DFT results

[DFT-r2SCAN] Pd6Ag5Zn [No. 65]: mean Bader atomic volume of palladium = 16.5 Å3, mean Bader atomic volume of silver = 15.6 Å3, mean Bader atomic volume of zinc = 11.7 Å3
[r2SCAN+rVV10] NaEu(C2O4)(SO3)·3H2O [No. 2]: effective hole mass along a direction tilted 14° from the normal to the a–b plane = 40 m_e
[DFT-r2SCAN] KUO3Br [No. 63]: r2SCAN band gap without spin-orbit coupling = 2.02 eV
[DFT-r2SCAN] ZrFeSi [P4/nmm]: orbital-resolved DOS at E_F for Zr 4d (eV⁻¹ per Zr atom) = 0.65, orbital-resolved DOS at E_F for Fe 3d (eV⁻¹ per Fe atom) = 0.51, orbital-resolved DOS at E_F for Si 3p (eV⁻¹ per Si atom) = 0.13
[DFT-r2SCAN] LaRhAuAl2 [P4/nmm]: ρ × λ (worst axis) = 27.8 ×10⁻¹⁶ Ω m²
[DFT-r2SCAN] AgMnOTe [No. 129]: principal component of the electric field gradient at the silver site = 3.82 ×10²¹ V/m², (V_xx − V_yy)/V_zz at the Ag site = 0.00, principal component of the electric field gradient at the manganese site = 4.14 ×10²¹ V/m², (V_xx − V_yy)/V_zz at the Mn site = 0.00, Mn quadrupolar coupling magnitude = 33.0 MHz, position of the highest-frequency peak in the manganese NQR spectrum = 9.90 MHz
[DFT-HSE06] Cu2AuF6 [No. 15]: theoretical direct band gap = 3.01 eV, theoretical electronic band gap E_g with SOC included = 2.68 eV
[DFT-r2SCAN] Cs2RbOsO4 [No. 5]: mean Bader charge on cesium atoms = 0.85 e, mean Bader charge on rubidium atoms = 0.86 e, mean Bader charge on osmium atoms = 1.85 e, mean Bader charge on oxygen atoms = -1.10 e